Formula; System; Method; Remark; (+2/+1) charge transition level above the Ge VBM [eV]
oxygen vacancy near the Al2O3/Ge(001) interface; in amorphous Al2O3, 1.4 Å from interface 1 (Al2O3 on the top Ge(001) surface), site bonded to 1 Al and 1 Ge; TASK; "one site in one model; a metastable level in HSE06; includes a wider rearrangement of the stack; the carrier is trapped on other atoms nearby; not converged with the cell's size; a lower structure may be missing; the same calculation in HSE06 missed its lab check"; 0.29